DFT results

crystal, space group, system, functional, work function [eV]
Rh3Te4, C2/m, "(20-1) face, terminated by Te over Rh, Te and Rh", r2SCAN, 4.7